First-principles data

formula; space group; system; functional; calculated band-gap energy [eV]; lab value
Al1 Mn1 Si1; I4mm, No. 107; (110) surface plane, 4.2 Å thin film; r²SCAN; 0.00; -
Fe1 Ni1; -; (110) surface slab, ~10 Å slab cut parallel to the {110} planes of the cubic parent structure; PBEsol+DMFT; 0.00; -
Rh2 Ta1 Zn1; I4/mmm, No. 139; -; HISS+SOC; 0.00; -
Ag1 Pt4; I4/m, No. 87; (100) surface plane, 9.4 Å thin film; GGA-PBEsol; 0.00; -
Ir1 Rh1 Ti2; Cmcm, No. 63; (001) surface plane, 8.5 Å thin film; HSE; 0.00; -
Ag3 K1 Te2; C2/m, No. 12; (110) surface plane, 4.3 Å thin film; HSE; 2.59; -
Au1 In1; -; (001) surface slab, about 13 Å thick, with palladium in place of the outermost indium; HSE; 0.00; -
Cu2VS4; P-42m; sheet, 2 layers; rVV10; 0.00; -
K2 O8 S1 Se1; P1, No. 1; -; DSH; 8.98; -
Nb4 Ti4 Zn1; I4/mmm, No. 139; (100) surface plane, 4.7 Å thin film; HSE; 0.00; -
Co2 Ga3 Sn1; Fmm2, No. 42; -; BEEF-vdW; 0.00; -
zirconium monogermanide; Pnma, No. 62; (001) surface plane, 5.4 Å thin film; HSEsol; 0.00; bulk ZrGe (Pnma): band gap = 0 eV (metallic, no gap)
Cs2MgFeH6; P-3m1; -; r²SCAN; 1.88; -
Ag2 S3; Fdd2, No. 43; (100) surface plane, 12.0 Å thin film; WC; 0.99; -
Ti2NiAl3; -; (10-10) film, about 9 Å thick (on the ordered crystal's own axes); HSE; 0.00; -
Ba1 Cl1 N3; P2_1/m, No. 11; (010) surface plane, 4.4 Å thin film; HSE; 5.66; -
AgCu7; -; (100) film, about 7 Å thick; HSE; 0.00; -
Ba2 Cu2 Se5 Th1; C2/m, No. 12; (010) surface plane, 4.2 Å thin film; HSE; 2.69; -
Ga1 In2 N5 Sc2; C2/m, No. 12; (100) surface plane, 9.2 Å thin film; HSE12+SOC; 0.00; -
Ce1 Cl1 Te1; -; (001) surface slab, about 8 Å thick, with selenium in place of the outermost tellurium; r²SCAN; 0.00; -
Ag1 Cu1 La2; -; (110) surface slab, about 8 Å thick, with magnesium in place of the outermost silver; optB88-vdW; 0.00; -
Ge1 O4 Ra2; I4/mmm, No. 139; -; r²SCAN; 2.77; -
Sb1 Sc6 Se5; C2/m, No. 12; (010) surface plane, 11.6 Å thin film; r²SCAN; 0.00; -
Cu1 Fe4 Hf5; P4/mmm, No. 123; (101) surface plane, 6.1 Å thin film; r²SCAN; 0.00; -